Calculated properties

compound & space group & case & method & remark & total dislocation energy per unit length, core plus elastic [eV/Å] \\
\hline
Mo & Im-3m & 1/2⟨111⟩ 71° mixed dislocation, Burgers vector 1/2⟨111⟩, line along ⟨111⟩, glide plane (110), dipole array with cores 22 Å apart & RPBE on PBEsol geometries & not checked against measurements & 1.474 \\